formula & symmetry & system & functional & remark & result & experimental value \\
\hline
tetragonal Ag$_{2}$ZnSiTe$_{4}$ & I$\bar{4}$ & Bi$_\text{Si}$ center, sublattice concentration 1/5 & TASK & - & theoretical maximum bandgap in the neighbourhood of the Fermi energy 1.292 eV; theoretical HOMO-LUMO gap 0.158 eV & - \\
monoclinic Cs$_{2}$AcLaS$_{4}$ & P2/m & V$_\text{Ac}^{×}$ center, 32-atom supercell & DFT (PBEsol) & - & theoretical maximum bandgap in the neighbourhood of the Fermi energy 2.315 eV; theoretical HOMO-LUMO gap 0.000 eV & - \\
rhombohedral Ba$_{2}$BiSbO$_{6}$ & - & Y$_\text{Ba}$ center, sublattice concentration 1/8 & HSE06 hybrid DFT & - & theoretical maximum bandgap in the neighbourhood of the Fermi energy 2.494 eV; theoretical HOMO-LUMO gap 0.000 eV & - \\
rhombohedral ZnSiO$_{3}$ (zinc metasilicate) & R32 & - & HSE06@PBE & - & theoretical maximum bandgap in the neighbourhood of the Fermi energy 5.305 eV; theoretical HOMO-LUMO gap 5.305 eV & - \\
rhombohedral In$_{2}$AlN$_{3}$ & R3 & C$_\text{N}$ center (site 2 of 4), sublattice concentration 1/24 & HSE06 hybrid DFT & doubtful & theoretical maximum bandgap in the neighbourhood of the Fermi energy 0.621 eV & - \\
alpha-GeTe & R3m & - & HSE06 hybrid DFT & doubtful & theoretical maximum bandgap in the neighbourhood of the Fermi energy 0.761 eV; theoretical HOMO-LUMO gap 0.761 eV & optical gap = 0.8 eV (crystalline, approximate absorption edge, probably Burstein-shifted above the true gap) \\
rhombohedral SrSnO$_{3}$ (strontium stannate) & R$\bar{3}$c & Si$_\text{Sn}$ center, sublattice concentration 1/8 & evGW0@r2SCAN & - & theoretical maximum bandgap in the neighbourhood of the Fermi energy 3.848 eV; theoretical HOMO-LUMO gap 3.848 eV & undoped SrSnO3 (perovskite, Pnma): optical gap = 4.06 eV \\
BaCdOPo & P63mc & neutral Ba interstitial, 32-atom cell & TM & - & theoretical maximum bandgap in the neighbourhood of the Fermi energy 0.812 eV; theoretical HOMO-LUMO gap 0.000 eV & - \\
monoclinic Ge$_{2}$N$_{2}$O & Cm & Rh$_\text{Ge}$ center, sublattice concentration 1/12 & r2SCAN meta-GGA & - & theoretical maximum bandgap in the neighbourhood of the Fermi energy 0.939 eV; theoretical HOMO-LUMO gap 0.939 eV & - \\
tetragonal YVO$_{4}$ (yttrium orthovanadate) & I4$_{1}$/amd & Au$_\text{Y}$ center, sublattice concentration 1/6 & r2SCAN meta-GGA & - & theoretical maximum bandgap in the neighbourhood of the Fermi energy 2.201 eV; theoretical HOMO-LUMO gap 0.618 eV & undoped YVO4 (I41/amd): band gap = 3.8 eV \\
InAl3As3Sb & C2 & neutral As-on-Al antisite (next to 2 As and 2 Sb), 48-atom cell & HSE06 hybrid DFT & - & theoretical maximum bandgap in the neighbourhood of the Fermi energy 0.606 eV; theoretical HOMO-LUMO gap 0.433 eV & - \\
ordered PtS$_{0.5}$Se$_{1.5}$ & - & Sb$_\text{Se}$ center (site 5 of 6) in a sheet, Sb doping level: 5.56% & HSE06 hybrid DFT & - & theoretical maximum bandgap in the neighbourhood of the Fermi energy 1.643 eV; theoretical HOMO-LUMO gap 0.000 eV & - \\
trigonal Al$_{2}$GaB$_{3}$N$_{6}$ & P31m & V$_\text{B}^{×}$ center, 36-atom supercell & DFT (PBEsol) & - & theoretical maximum bandgap in the neighbourhood of the Fermi energy 3.550 eV; theoretical HOMO-LUMO gap 0.000 eV & - \\
trigonal Cd$_{5}$HgSe$_{6}$ & P31m & Au$_\text{Cd}$ center (site 2 of 2), sublattice concentration 1/15 & HSE06 hybrid DFT & - & theoretical maximum bandgap in the neighbourhood of the Fermi energy 0.765 eV; theoretical HOMO-LUMO gap 0.000 eV; largest single-site spin moment (m$_{max}$) 0.194 Bohr magnetons & - \\
BiAsSe3 & R3m & Sb substituting for As, 1 in 7 & r2SCAN+rVV10 & doubtful: the cells may differ in a second way, such as a distortion that only some of them made, so their differences needn't come from the stated change & theoretical maximum bandgap in the neighbourhood of the Fermi energy 0.841 eV; theoretical HOMO-LUMO gap 0.841 eV & - \\
trigonal ZrMo$_{2}$O$_{8}$ (zirconium molybdate) & P$\bar{3}$m1 & Pd$_\text{Mo}$ center, Pd doping level: 16.7% & HSE03 & - & theoretical maximum bandgap in the neighbourhood of the Fermi energy 2.221 eV; theoretical HOMO-LUMO gap 2.221 eV & - \\